## lead adatom on gold (100)
r2SCAN+rVV10 results
shortest interatomic distance to Au at the top of the lowest hopping barrier: 2.68 Å
height h at the TS of the most favorable hop, above the top atom of the clean surface: 2.10 Å
Bader partial charge at the lowest-barrier hop's transition state: 0.70 e
Hirshfeld spin moment (absolute value) of the diffusing adatom at the top of the lowest hopping barrier: 0.00 μB

## Si substituting for Cu at the Σ5 (310)[001] symmetric tilt grain boundary in θ-CuAl2, 1.1 solute atoms per nm²
r2SCAN results
remark: not checked against measurements; may include another fault beside the boundary; the solute's site lies off the boundary plane
energy of segregation from the same kind of site in bulk CuAl<sub>2</sub> to the most stable site (negative if bound): -0.03 eV

## titanium-doped Zn<sub>2</sub>SnO<sub>4</sub> (P<sub>4122</sub>) (Ti on 6.25% of Sn sites, 7.7 × 10²⁰ Ti atoms per cm³), periodic array of neutral dopants, at the undoped r2SCAN lattice, no spin-orbit coupling
LAK on r2SCAN geometries results
remark: not checked against measurements
average energy of the second-lowest Ti d state in the conduction band above the valence-band edge: 5.72 eV
E<sub>min</sub> − E<sub>VBM</sub> of the second-lowest Ti d level in the conduction band: 5.52 eV
top of the second-lowest Ti d level in the conduction band above the valence band edge: 6.05 eV
second-lowest CB Ti d level occupation: 0.0 %
on-site Ti contribution to the second-lowest Ti d state in the conduction band: 36 %

## Si(100)-(2×1), with one H on each dimer atom, band of the rock of CH3 bonded to C (mixed with the skeletal bend at Mo bonded to three N and Si; skeletal bend at C bonded to three C and N; the 4th highest in wavenumber of 5 such; one mode per cell) at the reacting site after the step Si-H* + Mo(NtBu)2(NMe2)2 → Si-Mo(NtBu)2(NMe2)* + HNMe2, 1.2 nm² cell
r2SCAN+rVV10 results
remark: the product may have lower forms
relative contribution of the named vibration to the band: 27 %

## Si<sub>2</sub>H<sub>6</sub>* → SiH<sub>3</sub>SiH<sub>2</sub>* + H* step on rhodium(111) carrying 2.5 preadsorbed N,N'-dimethylacetamidinate (Me-amd) ligands per nm², 1.57 nm² cell, Me-amd: N,N'-dimethylacetamidinate
harmonic transition-state theory on r2SCAN+rVV10//rev-vdW-DF2 results
remark: the same calculation in rev-vdW-DF2 missed its lab check on clean surfaces' barriers; an adsorbate has partly split; the saddle has no imaginary mode on a rigid slab; the saddle is mainly another motion than the bond's breaking; the slab's lower magnetic state isn't used; further bonds break past the saddle
log10 of the backward rate constant in site⁻¹ s⁻¹ at 300 °C and unit coverages: -33.0

## Ge(110):H (1 H per top Ge), etch step (*Ge)Ge(OH)3 + H2O(g) + NH3(g) → *GeH + Ge(OH)4(g) + NH3(g) (H2O breaking the last Ge-Ge back bond, with NH3 as the proton's relay; once the site has reacted with 2 H2O), 1.36 nm² cell
HSE06-D3(BJ)//r2SCAN+rVV10 results
remark: its k-points omit Γ, so the gap may be too wide
calculated band gap of the thin slab before the reaction step, including surface states: 2.11 eV
highest occupied level of the slab relative to the vacuum level before reaction: -5.07 eV
position of the slab's lowest empty level prior to reaction, with the vacuum level set to zero: -2.96 eV

## AlAs (F-43m), under a constant hydrostatic pressure of 8 GPa, in tension along [100], other stresses relaxed, stress and strain counted from the hydrostatic state
RPBE results
remark: not checked against measurements; in r2SCAN an instability sets in before the peak
ideal tensile strength (first maximum of the true stress): 25.7 GPa
engineering tensile strain at peak stress: 28.9 %

## amorphous oxide of In and Zn in the atomic ratio 1:5, Zn atom (bonded to 4 O; 3.52 Å from the defect) at an O vacancy holding one H (charge -1; as H on metal; the missing O was bonded to 2 In and 1 Zn; nearest metals In at 1.7 Å, Zn at 1.8 Å, In at 2.6 Å, Zn at 2.8 Å and In at 3.0 Å)
r2SCAN results
remark: not checked against measurements; a learned potential made the glass; it may ionize in a larger cell; metals trap two of the electrons, and in HSE06 such forms are almost never as stable as charge +1; without the cell's charged background, about 0.2 eV higher per unit of positive charge; with the core hole its sign may differ
Zn 1s BE shift (initial state only) vs. mean Zn BE of the defect-free film: 0.15 eV
initial-state Zn 1s core-level binding energy shift relative to the same atom in the defect-free structure: -0.09 eV

## F-terminated bixbyite Y<sub>2</sub>O<sub>3</sub>(111) (3.1 F nm⁻²), reaction YI2* + F* → Y vacancy + YFI2(g) at a top Y atom (originally bonded to 3 O and 3 F), 1.94 nm² cell
RPBE//r2SCAN+rVV10 results
remark: not checked against measurements; a state may be metastable
ΔE<sub>des</sub> of the etch product: 5.41 eV

## amorphous Ga-Zn oxide (Ga:Zn = 1:2), O atom (bonded to 2 Ga and 2 Zn; 3.05 Å from the defect) at an O vacancy (charge 0; the missing O was bonded to 1 Ga and 2 Zn; nearest metals Ga at 1.5 Å, Zn at 1.5 Å, Zn at 2.1 Å, Ga at 3.2 Å and Zn at 3.4 Å)
HSE06 on r2SCAN geometries results
remark: such values missed their lab check; a learned potential made the glass; the sign means little, as η is near 1
nuclear quadrupole coupling constant C_Q of ¹⁷O: 4.62 MHz

## Al<sub>3</sub>GaP<sub>4</sub> (P-43m, cubic), substitutional antimony impurity at the aluminum site (Sb<sub>Al</sub>), an ordered alloy
r2SCAN with HSE06 band edges results
charge-state transition level (2+/1+) referenced to the VBM: 1.20 eV
charge-state transition level (2+/1+) under the CBM: 1.11 eV
charge-state transition level (1+/0) referenced to the VBM: 1.69 eV
donor ionization energy (1+/0): 0.61 eV

## As on Mo's site in free-standing monolayer 2H-MoS2
HSE06 results
most positive thermodynamically stable charge: 1 e
lowest thermodynamically stable charge state: -1 e

## elementary reaction ZrI₄(ads) + AlCl₃(ads) → AlCl₃I(ads) + ZrI₃(ads) on the Al-terminated (110) surface of ZrAl₃ (D0_23)
RPBE//rev-vdW-DF2 results
activation barrier from reactants adsorbed at infinite separation: 2.12 eV

## SiCl<sub>3</sub>F on the Ni/Si-terminated NiSi(010) surface (b < a < c setting)
detailed balance with unit sticking on r2SCAN+rVV10//rev-vdW-DF2 results
remark: the same calculation in rev-vdW-DF2 missed its lab check on binding energies
common logarithm of the desorption rate coefficient k<sub>des</sub> in s⁻¹ at 200 °C: 12.0
common logarithm of the desorption rate coefficient k<sub>des</sub> in s⁻¹ at 300 °C: 12.6
common logarithm of the desorption rate coefficient k<sub>des</sub> in s⁻¹ at 400 °C: 13.0

## second saddle point on the pathway for aqueous-phase Si–N cleavage by HF in a Si(NH<sub>2</sub>)<sub>2</sub>(OH)–NHSiH<sub>3</sub> cluster representing silicon nitride, 6 further explicit waters, etchant at 1 mol/L, associative path; at this point: H transfer
ωB97M-V/SMD//B3LYP-D4 results
Si-N Wiberg bond order (bond to the leaving group): 0.75
IAO net charge q(Si) of the central atom: 1.76 e
leaving N atom charge (IAO): -1.18 e

## reaction IrCp(CO)2* → IrCp(CO)* + CO* on Ir(211) precovered with 7.7 CO per nm², 1.82 nm² cell
harmonic transition-state theory on r2SCAN+rVV10//rev-vdW-DF2 results
remark: the same calculation in rev-vdW-DF2 missed its lab check on clean surfaces' barriers; may be too fast, as any rise to the separated fragments isn't counted
log10 of the reactive sticking probability at 300 °C, assuming no blocking by the layer: 0.0